Calculated properties

Cu growth on Cu(111) by thermal ALD from Cu(P(CH3)3)(acetylacetonate) and then NH3, doses: 10 Pa for 2 s then 100 Pa for 10 s, with 5 s purges, acac: acetylacetonate by a mean-field microkinetic model on rev-vdW-DF2 (worse than guessing on published processes) (remark: this model missed its lab check; the model has no sink for the precursor's carbon, so any that stays limits growth; unlimited, CVD-like growth from an endless supply of gas; not yet steady) -> net Cu growth per cycle at 100 °C 9400 atoms/nm²